[HSE06] orthorhombic calcium zinc gallium germanide (Ca2Zn3GaGe4) (space group C222, #21), Hg_Zn center (4-fold site), 1 in every 9 substituted: ΔE_sub = 0.46 eV
[r²SCAN] rhombohedral KNbO3 (space group R3m), Pb substituting for Nb, 1 in 7: ΔE_sub = 9.15 eV
[HSE06] Sc7Cl12 (space group R-3), Y substituting for Sc (6-fold site), 1 in 14: ΔE_sub = -0.33 eV
[LDA] V9Te8 (space group P1), Bi substituting for V (site 1 of 9), 1 in 18 (remark: doubtful: it includes the strain energy of another functional's geometry): ΔE_sub = 9.32 eV
[r2SCAN-L] monoclinic hafnium tantalum germanide (Hf2Ta3Ge4) (space group P2_1/c, #14), Zn_Ge center (next to 1 Ge, 4 Hf and 4 Ta), 1 in every 16 substituted (remark: doubtful: it includes the strain energy of another functional's geometry): ΔE_sub = 0.16 eV
[r2SCAN+SOC] TiCu2Al (space group Fm-3m), Zr substituting for Ti, 1 in 8: ΔE_sub = -0.10 eV
[r²SCAN] γ′-Co3Ti, Ta_Ti center, 1 in every 8 substituted (remark: doubtful): ΔE_sub = 0.46 eV
[HSE06] Zr5Te4 (space group I4/m), Bi substituting for Zr (12-fold site), 1 in 15 (remark: doubtful: it includes the strain energy of another functional's geometry): ΔE_sub = 1.09 eV
[PBEsol] cotunnite hafnia (space group Pnma, #62), Ag_Hf center, 1 in every 8 substituted: ΔE_sub = 12.32 eV
[PET-OMat-S (machine-learned potential)] orthorhombic rhodium platinum zinc oxide (RhPt2ZnO6) (space group Cmmm, #65), Au_Pt center, 1 in every 6 substituted: ΔE_sub = 1.91 eV
[PET-MAD-S 1.6 (machine-learned potential)] monoclinic indium gallium aluminum antimonide (InGaAlSb3) (space group Pm, #6), Zn_Al center (site 2 of 2), 1 in every 4 substituted: ΔE_sub = 0.27 eV
[r2SCAN+D3(BJ)-ATM+SOC] B2 AlPd (space group Pm-3m, #221), W_Pd center, 1 in every 16 substituted (remark: doubtful): ΔE_sub = 2.39 eV
[PBEsol] Cu3Au-type InNi3, Au_Ni center, 1 in every 24 substituted: ΔE_sub = -0.01 eV
[PET-MAD-S 1.6 (machine-learned potential)] ScZr2Rh4Zn (space group R-3m), Hg substituting for Zn, 1 in 4: ΔE_sub = 0.61 eV
[r2SCAN+SOC] stannite-type CZTSe, As_Cu center, 1 in every 10 substituted (remark: doubtful): ΔE_sub = 2.90 eV
[PET-OMat-S (machine-learned potential)] monoclinic lanthanum tin oxide (La3SnO3) (space group C2/m, #12), Ga_Sn center, 1 in every 4 substituted: ΔE_sub = 0.84 eV
[PBEsol] tetragonal rubidium gold carbide (RbAuC2) (space group P4/mmm, #123), Na_Rb center, 1 in every 8 substituted: ΔE_sub = 0.57 eV
[PBEsol] Ba2ZnO3 (space group C2/c), Ge substituting for Zn, 1 in 4: ΔE_sub = 0.75 eV
[BEEF-vdW] monoclinic Ru3CuAl6 intermetallic (space group C2, #5), Mn_Cu center, 1 in every 4 substituted (remark: doubtful: it includes the strain energy of another functional's geometry): ΔE_sub = -0.42 eV
[PET-OMat-S (machine-learned potential)] monoclinic MoS2Te2W (space group P2_1/m, #11), P_S center (next to 3 W), 1 in every 8 substituted (remark: doubtful: it includes the strain energy of another functional's geometry): ΔE_sub = 1.20 eV
[PET-MAD-S 1.6 (machine-learned potential)] monoclinic Cd3Mg3S4Te2 (space group Cm, #8), In_Mg center (site 1 of 3), 1 in every 9 substituted: ΔE_sub = 2.27 eV
[PBEsol] rhombohedral indium aluminum arsenide (In2Al5As7) (space group R3m, #160), Hg_In center (site 1 of 2), 1 in every 6 substituted (remark: doubtful: it relaxed to a cell whose proportions differ from the given one's by over 8%): ΔE_sub = 1.05 eV
[r²SCAN] tetragonal tantalum molybdenum nitride (TaMoN) (space group P4/nmm, #129), Sb_Mo center, 1 in every 8 substituted: ΔE_sub = 2.94 eV
[rVV10] NbSe2 (space group P63/mmc), Hf substituting for Nb (site 1 of 2), 1 in 12: ΔE_sub = -1.11 eV